Calculations on an O atom (bonded to 2 Ga and 1 Zn at 1.85 to 2.00 Å) in a-InGaZnO₄ (pristine, quenched model 6) with r2SCAN with semicore states (remark: such values missed their lab check; a learned potential made the glass) yield an electric quadrupole coupling constant C_Q of the O-17 nucleus of 4.79 MHz.

With LAK on r2SCAN geometries, we obtain for an O atom (bonded to 2 In, 1 Ga and 1 Zn; 3.65 Å from the defect) at interstitial H (charge -1; as a hydroxyl; nearest metals Zn at 2.7 Å, Ga at 2.7 Å, Zn at 2.7 Å, In at 2.8 Å and In at 3.0 Å) in a-InGaZnO (In:Ga:Zn = 4:2:3) (remark: such values missed their lab check; a learned potential made the glass; metals trap two of the electrons, and in HSE06 such forms are almost never as stable as charge +1; includes a lasting rearrangement of the glass) an electric quadrupole coupling constant C_Q of the O-17 nucleus of -1.41 MHz.

Calculations on an O atom (bonded to 2 In, 1 Ga and 1 Zn; 3.40 Å from the defect) at an O vacancy holding one H (charge -1; as H on metal; the missing O was bonded to 1 In, 1 Ga and 1 Zn; nearest metals Ga at 2.1 Å, Zn at 2.3 Å, Zn at 3.1 Å, In at 3.4 Å and Zn at 3.5 Å) in a-InGaZnO (In:Ga:Zn = 1:3:6) with LAK on r2SCAN geometries (remark: such values missed their lab check; a learned potential made the glass; it may ionize in a larger cell; metals trap two of the electrons, and in HSE06 such forms are almost never as stable as charge +1) yield an electric quadrupole coupling constant C_Q of the O-17 nucleus of 3.90 MHz.

Calculations on an O atom (bonded to 3 In and 1 Zn; 3.58 Å from the defect) at an O vacancy holding one H (charge +1; as H on metal; the missing O was bonded to 3 In; nearest metals In at 1.8 Å, In at 2.1 Å, In at 3.5 Å, In at 3.6 Å and In at 3.6 Å) in amorphous In-Zn oxide (In:Zn = 2:1) with r2SCAN (remark: such values missed their lab check; a learned potential made the glass; includes a lasting rearrangement of the glass) yield an electric quadrupole coupling constant C_Q of the O-17 nucleus of 4.88 MHz and a quadrupolar asymmetry parameter η_Q of 0.54.

With LAK on r2SCAN geometries, we obtain for an O atom (bonded to 1 In, 1 Ga and 1 Zn; 3.99 Å from the defect) at interstitial H (charge -1; as a hydroxyl; nearest metals Zn at 2.3 Å, Zn at 2.4 Å, Ga at 2.5 Å, Ga at 2.6 Å and In at 2.6 Å) in a-InGaZnO (In:Ga:Zn = 3:1:1) (remark: such values missed their lab check; a learned potential made the glass; it may ionize in a larger cell; metals trap two of the electrons, and in HSE06 such forms are almost never as stable as charge +1) an electric quadrupole coupling constant C_Q of the O-17 nucleus of 4.78 MHz.

With LAK on r2SCAN geometries, we obtain for an O atom (bonded to 2 In, 1 Ga and 1 Zn; 3.14 Å from the defect) at interstitial H (charge +1; as a hydroxyl; nearest metals Zn at 2.3 Å, Zn at 2.5 Å, In at 2.7 Å, Ga at 2.9 Å and Ga at 3.0 Å) in amorphous In-Ga-Zn oxide (In:Ga:Zn = 2:2:1) (remark: such values missed their lab check; a learned potential made the glass; includes a lasting rearrangement of the glass) an electric quadrupole coupling constant C_Q of the O-17 nucleus of 2.37 MHz.

With HSE06 on r2SCAN geometries, we obtain for an O atom (bonded to 2 In and 2 Zn; 2.73 Å from the defect) at interstitial H (charge -1; as H on metal; nearest metals Zn at 1.6 Å, Zn at 2.0 Å, Zn at 2.5 Å, Zn at 2.7 Å and Zn at 3.1 Å) in a-InGaZnO (In:Ga:Zn = 1:1:4) (remark: such values missed their lab check; a learned potential made the glass; usually not the lowest form at this charge) an electric quadrupole coupling constant C_Q of the O-17 nucleus of -2.24 MHz.

Calculations on an O atom (bonded to 2 In and 2 Ga; 2.64 Å from the defect) at interstitial H (charge -1; as a hydroxyl; nearest metals Zn at 2.3 Å, Ga at 2.5 Å, In at 2.7 Å, In at 2.7 Å and In at 2.7 Å) in a-InGaZnO (In:Ga:Zn = 3:2:1) with LAK on r2SCAN geometries (remark: such values missed their lab check; a learned potential made the glass; it may ionize in a larger cell; metals trap two of the electrons, and in HSE06 such forms are almost never as stable as charge +1; includes a lasting rearrangement of the glass; the sign means little, as η is near 1) yield an electric quadrupole coupling constant C_Q of the O-17 nucleus of 2.70 MHz.

With LAK on r2SCAN geometries, we obtain for an O atom (bonded to 1 In and 3 Zn; 3.49 Å from the defect) at an O vacancy (charge +2; the missing O was bonded to 1 In and 3 Zn; nearest metals Zn at 2.1 Å, In at 2.2 Å, Zn at 2.3 Å, Zn at 2.4 Å and In at 3.4 Å) in amorphous InZnO_x (In/Zn = 1/3) (remark: such values missed their lab check; a learned potential made the glass; includes a lasting rearrangement of the glass) an electric quadrupole coupling constant C_Q of the O-17 nucleus of 2.33 MHz.

With LAK on r2SCAN geometries, we obtain for an O atom (neighbours Ga at 1.79 Å (which has 4 O), In at 2.08 Å (5 O), In at 2.17 Å (6 O); 2.7 Å from the defect) at an O vacancy holding one H (charge +1; as H on metal; the missing O was bonded to 2 In and 1 Ga; nearest metals In at 2.0 Å, In at 2.2 Å, Ga at 2.9 Å, In at 3.3 Å and In at 3.9 Å) in a-InGaZnO (In:Ga:Zn = 4:1:1) (remark: such values missed their lab check; a learned potential made the glass; includes a lasting rearrangement of the glass) an electric quadrupole coupling constant C_Q of the O-17 nucleus of -3.66 MHz and a quadrupolar asymmetry parameter η_Q of 0.59.

With r2SCAN, we obtain for an O atom (bonded to 1 In and 3 Zn at 1.92 to 2.31 Å) in a-InGaZnO (In:Ga:Zn = 1:1:2) (pristine, quenched model 3) (remark: such values missed their lab check; a learned potential made the glass) an electric quadrupole coupling constant C_Q of the O-17 nucleus of -1.18 MHz and a quadrupolar asymmetry parameter η_Q of 0.58.

With LAK on r2SCAN geometries, we obtain for an O atom (bonded to 1 Ga and 2 Zn; 3.06 Å from the defect) at interstitial H (charge +1; as a hydroxyl; nearest metals Zn at 2.4 Å, Zn at 2.6 Å, Zn at 2.6 Å, Zn at 3.0 Å and Ga at 3.0 Å) in amorphous Ga-Zn oxide (Ga:Zn = 1:5) (remark: such values missed their lab check; a learned potential made the glass) an electric quadrupole coupling constant C_Q of the O-17 nucleus of -4.19 MHz.

Calculations on an O atom (bonded to 3 Ga and 1 Zn; to 2 Ga and 1 Zn without the defect; 3.01 Å from the defect) at interstitial H (charge -1; as H on metal; nearest metals Zn at 1.6 Å, Ga at 1.9 Å, Zn at 2.3 Å, Ga at 2.8 Å and Ga at 3.0 Å) in a-InGaZnO (In:Ga:Zn = 2:3:1) with HSE06 on r2SCAN geometries (remark: such values missed their lab check; a learned potential made the glass; usually not the lowest form at this charge) yield an electric quadrupole coupling constant C_Q of the O-17 nucleus of -2.31 MHz.

Calculations on an O atom (bonded to 2 In and 1 Ga; to 2 In and 2 Ga without the defect; 2.89 Å from the defect) at interstitial H (charge +1; as a hydroxyl; nearest metals Ga at 2.4 Å, Ga at 2.5 Å, In at 2.7 Å, Ga at 2.8 Å and Ga at 3.0 Å) in amorphous InGaO_x (In/Ga = 1/5) with r2SCAN (remark: such values missed their lab check; a learned potential made the glass) yield an electric quadrupole coupling constant C_Q of the O-17 nucleus of 4.01 MHz and a quadrupolar asymmetry parameter η_Q of 0.30.

Calculations on an O atom (bonded to 4 In at 2.17 to 2.31 Å) in amorphous In-Ga oxide (In:Ga = 1:1) (defect-free, quenched sample 4) with r2SCAN with semicore states (remark: such values missed their lab check; a learned potential made the glass) yield an electric quadrupole coupling constant C_Q of the O-17 nucleus of -1.72 MHz.

With HSE06 on r2SCAN geometries, we obtain for an O atom (bonded to 4 In; 3.31 Å from the defect) at an O vacancy (charge 0; the missing O was bonded to 3 In and 1 Zn; nearest metals Zn at 1.5 Å, In at 2.0 Å, In at 2.4 Å, In at 2.7 Å and In at 3.4 Å) in a-InGaZnO (In:Ga:Zn = 3:1:2) (remark: such values missed their lab check; a learned potential made the glass; includes a lasting rearrangement of the glass) an electric quadrupole coupling constant C_Q of the O-17 nucleus of 2.99 MHz.